Calculated properties

We ran transition-state theory on optB88-vdW//r2SCAN+rVV10 on the reaction Hf(OtBu)4 → Hf(OtBu)3* + OtBu* (Hf(OtBu)4 = tetrakis(tert-butoxo)hafnium) at a full inhibitor layer of bis(dimethylamino)dimethylsilane (bound by SiMe2(NMe2)2 → SiC6H17N2* + ½ H2; 1.9 per nm²) on clean Ru(0001) (1.57 nm² cell, gas at 10 Pa) (remark: not checked against measurements; from a constrained structure, not a true saddle; the final products' energy is unknown; the inhibitors move aside, over an unknown barrier; with estimated vibrations) and found that its log10(r_net / s⁻¹) per site at 150 °C, competing reactions neglected is -41.6, its log10(r_net / s⁻¹) per site at 250 °C, competing reactions neglected is -34.7 and its log10(r_net / s⁻¹) per site at 350 °C, competing reactions neglected is -30.0.
When the reaction O-[C3H9Si]* + MoF6 → O-MoF5* + [C3H9Si]F at a full inhibitor layer of (dimethylamino)trimethylsilane (bound by SiMe3(NMe2) + H* → SiC3H9* + C2H7N; 2.8 per nm²) on amorphous SiO2 surface with an OH density of 4.1 nm⁻² (1.45 nm² cell, gas at 10 Pa) is calculated with transition-state theory on rev-vdW-DF2//r2SCAN+rVV10 (remark: not checked against measurements; one patch of a glass that a learned potential made; the slab has a lower form; with estimated vibrations), the log10(r_net / s⁻¹) per site at 250 °C, competing reactions neglected is -16.2, the log10(r_net / s⁻¹) per site at 400 °C, competing reactions neglected is -12.4 and the log10(r_net / s⁻¹) per site at 550 °C, competing reactions neglected is -9.9.
When the reaction [C5H7O2]* + HfCp2Cl2 → Cl* + [C5H7O2]Hf(C5H5)2Cl (HfCp2Cl2 = dichlorobis(cyclopentadienyl)hafnium) at a full inhibitor layer of acetylacetone (enol) (bound by Hacac + NH2* → C5H7O2* + NH3; 3.4 per nm²) on amorphous Si3N4 with 4.3 NH2 and 4.3 NH per nm² (1.16 nm² cell, gas at 10 Pa) is calculated with transition-state theory on HSE06-D3(BJ)//r2SCAN+rVV10 (remark: not checked against measurements; from a constrained structure, not a true saddle; its edge-sharing tetrahedra may be unusually reactive; one patch of a glass that a learned potential made; the final products' energy is unknown; the slab has a lower form; with estimated vibrations), the log10(r_net / s⁻¹) per site at 150 °C, competing reactions neglected is -63.5, the log10(r_net / s⁻¹) per site at 250 °C, competing reactions neglected is -51.9 and the log10(r_net / s⁻¹) per site at 350 °C, competing reactions neglected is -43.9.
We ran transition-state theory on HSE06-D3(BJ)//r2SCAN+rVV10 on the reaction [C4H9S]* + HfCp2Me2 → Me* + [C4H9S]Hf(C5H5)2Me (HfCp2Me2 = bis(cyclopentadienyl)dimethylhafnium) at a full inhibitor layer of butanethiol (bound by BuSH + OH* → C4H9S* + H2O; 3.3 per nm²), less one molecule per cell, on amorphous HfO2 surface with an OH density of 6.7 nm⁻² (1.19 nm² cell, gas at 10 Pa) (remark: not checked against measurements; an unconfirmed saddle; one patch of a glass that a learned potential made; with estimated vibrations) and found that its log10(r_net / s⁻¹) per site at 150 °C, competing reactions neglected is -15.2, its log10(r_net / s⁻¹) per site at 250 °C, competing reactions neglected is -11.4 and its log10(r_net / s⁻¹) per site at 350 °C, competing reactions neglected is -8.8.
We ran transition-state theory on optB88-vdW//r2SCAN+rVV10 on the reaction HfCp(NMe2)3 → C11H22HfN3* + H* (by C-H scission; HfCp(NMe2)3 = (cyclopentadienyl)tris(dimethylamido)hafnium) at a full inhibitor layer of isopropanol (bound by iPrOH → C3H7O* + ½ H2; 4.0 per nm²), less one molecule per cell, on clean W(110) (1.48 nm² cell, gas at 10 Pa) (remark: not checked against measurements; a structure isn't fully relaxed; an unconfirmed saddle; assumes that the H is carried off; with estimated vibrations) and found that its log10(r_net / s⁻¹) per site at 150 °C, competing reactions neglected is -8.7, its log10(r_net / s⁻¹) per site at 250 °C, competing reactions neglected is -8.4 and its log10(r_net / s⁻¹) per site at 350 °C, competing reactions neglected is -8.1.
We ran transition-state theory on optB88-vdW//r2SCAN+rVV10 on the reaction [C4H7O]* + MoCl5 → Cl* + [C4H7O]MoCl4* at a full inhibitor layer of butanal (bound by butanal → C4H7O* + ½ H2; 5.6 per nm²) on bare TiN(100) (1.78 nm² cell, gas at 10 Pa) (remark: not checked against measurements; each molecule is taken to wait as the bound ion; from a constrained structure, not a true saddle; other bonds change too; the adsorbed precursor is ionized, so this holds only at about one per cell; the top may be a constrained point on the way into the layer; with estimated vibrations) and found that its log10(r_net / s⁻¹) per site at 250 °C, competing reactions neglected is -4.1, its log10(r_net / s⁻¹) per site at 400 °C, competing reactions neglected is -3.3 and its log10(r_net / s⁻¹) per site at 550 °C, competing reactions neglected is -2.8.
When the reaction Ru(tmm)(CO)3 → Ru(tmm)(CO)2* + CO (Ru(tmm)(CO)3 = tricarbonyl(trimethylenemethane)ruthenium) at a full inhibitor layer of ethanol (bound by EtOH + OH* → C2H5O* + H2O; 5.4 per nm²) on amorphous Al2O3 surface with an OH density of 7.2 nm⁻² (1.11 nm² cell, gas at 10 Pa) is calculated with transition-state theory on rev-vdW-DF2//r2SCAN+rVV10 (remark: not checked against measurements; from a constrained structure, not a true saddle; one patch of a glass that a learned potential made; the final products' energy is unknown; the slab has a lower form; with estimated vibrations), the log10(r_net / s⁻¹) per site at 150 °C, competing reactions neglected is -56.2, the log10(r_net / s⁻¹) per site at 250 °C, competing reactions neglected is -45.5 and the log10(r_net / s⁻¹) per site at 350 °C, competing reactions neglected is -38.3.
We ran transition-state theory on optB88-vdW//r2SCAN+rVV10 on the reaction Hf(MeCp)2Me(OMe) → Hf(MeCp)2(OMe)* + Me* (Hf(MeCp)2Me(OMe) = methoxo(methyl)bis(methylcyclopentadienyl)hafnium) on clean Cu(111) (1.48 nm² cell, gas at 10 Pa) (remark: r2SCAN+rVV10 missed its lab check on sticking probabilities; from a constrained structure, not a true saddle; the product can fall back, so it assumes a further step that takes 1 s; with estimated vibrations) and found that its log10(r_net / s⁻¹) per site at 150 °C, competing reactions neglected is -6.5, its log10(r_net / s⁻¹) per site at 250 °C, competing reactions neglected is -8.2, its log10(r_net / s⁻¹) per site at 350 °C, competing reactions neglected is -9.3 and its log10(r_net / s⁻¹) per site at 450 °C, competing reactions neglected is -10.1.
We ran transition-state theory on optB88-vdW//r2SCAN+rVV10 on the reaction MoOCl4 → MoOCl3* + Cl* at a full inhibitor layer of pyridine (bound by pyridine → C5H4N* + ½ H2; 4.6 per nm²) on clean Mo(110) (1.54 nm² cell, gas at 10 Pa) (remark: not checked against measurements; a higher saddle may lie on the way; each molecule is taken to wait as the bound ion; from a constrained structure, not a true saddle; the adsorbed precursor is ionized, so this holds only at about one per cell; the product can fall back, so it assumes a further step that takes 1 s; the top may be a constrained point on the way into the layer; with estimated vibrations) and found that its log10(r_net / s⁻¹) per site at 250 °C, competing reactions neglected is -10.4, its log10(r_net / s⁻¹) per site at 400 °C, competing reactions neglected is -5.4 and its log10(r_net / s⁻¹) per site at 550 °C, competing reactions neglected is -3.7.